ScAl₃O₆ [R3]
functional: r²SCAN
theoretical band gap E_g: 5.74 eV

Hg₂SiSe₄ [P4̄2m]
functional: r²SCAN
modulus of rigidity: 16 GPa
elastic modulus (E): 41 GPa

Na2SbBr5 [P-1]
functional: r2SCAN+rVV10
volume: 30.8 A^3/atom

Mg2FeGaAl2O8 [Imm2], temperature: 300
functional: Boltzmann equation in the hybrid HSE06
remark: without scattering by spins
direction-averaged lattice thermal conductivity κ_lat at 300 K from the HSE06 phonon BTE: 32.90 W m-1 K-1
smallest eigenvalue of κ_lat (HSE06, phonon BTE, T = 300 K): 31.97 W m-1 K-1
κ_L,max/κ_L,min at 300 K (HSE06, BTE): 1.09